When the recoil ejection of MgF from the surface of MgO(100) slab, bare before O was replaced by 2 F at 11.4 per nm² (outward normal recoil on the MgF moiety as a whole, bridging ligands shared with neighbours included, surface coordination 4 Mg-F/1 F-Mg, Mg 0.45 Å down from the highest atom, 1.41 nm² surface cell, 0 K, 13.8 eV, one trajectory) is calculated with r²SCAN molecular dynamics, the out-of-plane translational kinetic energy of the MgF group at time 60.04 fs is 3.44 eV, the out-of-plane translational kinetic energy of the MgF group at time 74.71 fs is 2.37 eV, the out-of-plane translational kinetic energy of the MgF group at time 90.9 fs is 1.68 eV and the out-of-plane translational kinetic energy of the MgF group at time 110.11 fs is 1.33 eV.